ClO₂PbTl (space group C2/m) by hybrid DFT (HSE06) -> computed band-gap energy 2.99 eV
Al₃LiN₂O₂ (space group P3̄m1) by DFT (r2SCAN) -> atomic volume 9.6 Å³ per atom
Cs3VCl2F4 (space group P4/mmm) by r2SCAN+U -> formation energy per atom -2.82 eV per atom
UIr₃B₂ (uranium iridium boride) (space group P6/mmm) by DFT (PBE) -> computed band-gap energy 0.00 eV [measured: UIr3B2 (phase not stated): band gap 0 eV (a metal, no gap)]
MnFe₂Se₄ (manganese iron selenide) (space group I4̄2m) by hybrid DFT (HSE06) -> computed minimum direct energy gap 1.67 eV
AsBeLu₃S₆Si (space group P6₃) by r2SCANh -> formation energy per atom -1.63 eV per atom
Li₂O₉SV₂ (space group P3̄), spin-paired calculation by r2SCAN+U -> crystallographic density Dx 2.24 g/cm3
Ra₂LaTaO₆ (radium lanthanum tantalum oxide) (space group C2/m) by hybrid DFT (HSE06) -> total magnetic moment per atom 0.00 μ_B/atom
CGeTa₂W (space group Cmcm) by DFT (PBE) -> atomic volume 14.6 Å³ per atom
KLuHf2O6 (space group Pmc21) by DFT (PBE) -> formation energy per atom -3.19 eV per atom
CsCdIn3P4 (space group Cm) by HSEsol -> atomic volume 26.9 Å³ per atom
LiBiF4 (space group I41/a) by r2SCAN+U -> crystallographic density Dx 6.22 g/cm3, E_compound − E_competing phases -1 meV atom⁻¹